DFT results

a chalcopyrite ZnGeN2(110) slab (6.4 Å thin film) was studied in hybrid DFT (HSE06), where its nearest-neighbor distance averaged over all atoms equals 1.838 Å, its height difference between the highest and lowest nuclei in the film equals 5.238 Å and its minimum interatomic distance equals 1.739 Å.
a SrMgGe3(110) slab (space group Cmcm, orthorhombic) (8.5 Å thin film) was studied in DFT (r2SCAN), where its nearest-neighbor distance averaged over all atoms equals 2.674 Å, its height difference between the highest and lowest nuclei in the film equals 7.174 Å and its minimum interatomic distance equals 2.451 Å.
Within DFT (r2SCAN), the (100) surface of Nb3B4 (space group Immm) (7.8 Å film) is found to have a nearest-neighbor distance averaged over all atoms of 2.031 Å, a height difference between the highest and lowest nuclei in the film of 6.170 Å and a minimum interatomic distance of 1.752 Å.
The (010) surface of Ca4AuSnN2 (space group Amm2) (5.2 Å film) was studied in DFT (r2SCAN), where its nearest-neighbor distance averaged over all atoms equals 2.413 Å, its height difference between the highest and lowest nuclei in the film equals 3.770 Å and its minimum interatomic distance equals 2.200 Å.
Within r²SCAN+D3(BJ), a free-standing 2D crystal of Ta2NbMo2S10 (space group Cm, monoclinic) (1L) is found to have a nearest-neighbor distance averaged over all atoms of 2.430 Å, a vertical height h between the lowest and highest atoms of 3.130 Å, a lattice parameter a of 3.277 Å and a b lattice parameter of 28.37 Å.
a MgSnP(100) slab (space group P4/nmm, tetragonal) (4.4 Å thin film) was studied in DFT (r2SCAN), where its nearest-neighbor distance averaged over all atoms equals 2.454 Å, its height difference between the highest and lowest nuclei in the film equals 2.306 Å and its minimum interatomic distance equals 2.431 Å.
a TaSn(001) slab (space group P213, cubic) (10.8 Å thin film) was studied in DFT (r2SCAN), where its nearest-neighbor distance averaged over all atoms equals 2.758 Å, its height difference between the highest and lowest nuclei in the film equals 9.520 Å and its minimum interatomic distance equals 2.686 Å.
a V3W2Mo3(010) slab (space group Immm, orthorhombic) (4.4 Å thin film) was studied in DFT (r2SCAN), where its nearest-neighbor distance averaged over all atoms equals 2.476 Å, its height difference between the highest and lowest nuclei in the film equals 2.241 Å and its minimum interatomic distance equals 2.379 Å.
The (100) surface of CoPtNi2 (space group I4/mmm) (3.6 Å film) was studied in DFT-PBEsol, where its nearest-neighbor distance averaged over all atoms equals 2.419 Å, its height difference between the highest and lowest nuclei in the film equals 1.924 Å and its minimum interatomic distance equals 2.401 Å.
Within DFT (r2SCAN), the (11-20) surface of YScAu2Ge2 (space group P3m1) (4.4 Å film) is found to have a nearest-neighbor distance averaged over all atoms of 2.728 Å, a height difference between the highest and lowest nuclei in the film of 2.500 Å and a minimum interatomic distance of 2.668 Å.
The (11-20) surface of Hf4GaGeC2 (space group P-6m2) (4.9 Å film) was studied in DFT (r2SCAN), where its nearest-neighbor distance averaged over all atoms equals 2.282 Å, its height difference between the highest and lowest nuclei in the film equals 3.258 Å and its minimum interatomic distance equals 2.121 Å.
Within DFT (r2SCAN), a NbO2(010) slab (space group P-1, triclinic) (8.6 Å thin film) is found to have a nearest-neighbor distance averaged over all atoms of 1.954 Å, a height difference between the highest and lowest nuclei in the film of 7.272 Å and a minimum interatomic distance of 1.847 Å.
Within DFT (r2SCAN), the (100) surface of BaPd2Sn2 (space group P4/nmm) (7.1 Å film) is found to have a nearest-neighbor distance averaged over all atoms of 2.811 Å, a height difference between the highest and lowest nuclei in the film of 5.092 Å and a minimum interatomic distance of 2.576 Å.
Within DFT-PBEsol, a Ho2SbO2(101) slab (space group I4/mmm, tetragonal) (3.6 Å thin film) is found to have a nearest-neighbor distance averaged over all atoms of 2.322 Å, a height difference between the highest and lowest nuclei in the film of 2.063 Å and a minimum interatomic distance of 2.120 Å.
Within DFT (r2SCAN), a Ti2VIr3(110) slab (space group P4/mmm, tetragonal) (8.0 Å thin film) is found to have a nearest-neighbor distance averaged over all atoms of 2.592 Å, a height difference between the highest and lowest nuclei in the film of 6.747 Å and a minimum interatomic distance of 2.555 Å.
Within DFT (r2SCAN), the (100) surface of YScSb (space group P4/nmm) (10.7 Å film) is found to have a nearest-neighbor distance averaged over all atoms of 3.065 Å, a height difference between the highest and lowest nuclei in the film of 8.857 Å and a minimum interatomic distance of 2.996 Å.
The (001) surface of Sr2CuP2O8 (space group C2/m) (18.8 Å film) was studied in hybrid DFT (HSE06) (remark: not the ground state), where its nearest-neighbor distance averaged over all atoms equals 1.707 Å, its height difference between the highest and lowest nuclei in the film equals 17.17 Å and its minimum interatomic distance equals 1.506 Å.
Within DFT (r2SCAN), an OsSbTe(001) slab (space group P21/c, monoclinic) (9.2 Å thin film) is found to have a nearest-neighbor distance averaged over all atoms of 2.564 Å, a height difference between the highest and lowest nuclei in the film of 7.212 Å and a minimum interatomic distance of 2.512 Å.
a CuSiAsS(11-20) slab (space group R3m, rhombohedral) (5.6 Å thin film) was studied in DFT (r2SCAN), where its nearest-neighbor distance averaged over all atoms equals 2.212 Å, its height difference between the highest and lowest nuclei in the film equals 4.221 Å and its minimum interatomic distance equals 2.093 Å.
a η-Mn3N2(110) slab (7.9 Å thin film) was studied in DFT (r2SCAN) (remark: not the ground state), where its nearest-neighbor distance averaged over all atoms equals 1.984 Å, its height difference between the highest and lowest nuclei in the film equals 6.325 Å and its minimum interatomic distance equals 1.948 Å.
Within hybrid DFT (HSE06), a ScAgTe2(11-20) slab (space group R3m, rhombohedral) (4.2 Å thin film) is found to have a nearest-neighbor distance averaged over all atoms of 2.786 Å, a height difference between the highest and lowest nuclei in the film of 2.711 Å and a minimum interatomic distance of 2.764 Å.
Within DFT (r2SCAN), the (100) surface of TaNb8 (space group I4/mmm) (9.8 Å film) is found to have a nearest-neighbor distance averaged over all atoms of 2.784 Å, a height difference between the highest and lowest nuclei in the film of 7.921 Å and a minimum interatomic distance of 2.749 Å.
A free-standing 2D crystal of HfZrSe3Te (space group C2/m, monoclinic) (2-layer) was studied in HSE06+D3, where its nearest-neighbor distance averaged over all atoms equals 2.701 Å, its vertical height h between the lowest and highest atoms equals 10.27 Å and its average layer spacing d_avg equals 6.550 Å.
Within DFT (r2SCAN), the (101) surface of BaCa (space group P4/nmm) (8.3 Å film) is found to have a nearest-neighbor distance averaged over all atoms of 3.917 Å, a height difference between the highest and lowest nuclei in the film of 6.477 Å and a minimum interatomic distance of 3.809 Å.